Calculated properties

formula	symmetry	theory	result
lanthanum niobate (LaNbO₄)	I4₁/amd	DFT-r2SCAN	average La Bader charge 2.26 e; average Nb Bader charge 2.67 e; average O Bader charge -1.23 e
cerium disulfide (CeS₂)	Pnma	DFT-r2SCAN	reflectance at a wavelength of 450 nm 30 %; reflectance at a wavelength of 550 nm 30 %; reflectance at a wavelength of 633 nm 27 %; reflectance at a wavelength of 650 nm 27 %
BaCaMg	P4/nmm	DFT-r2SCAN	V/N 45.4 Å3/atom
ScAu₅Zn₆	Immm	DFT-r2SCAN	mean Bader atomic volume of scandium 11.0 Å3; mean Bader atomic volume of gold 21.1 Å3; mean Bader atomic volume of zinc 12.7 Å3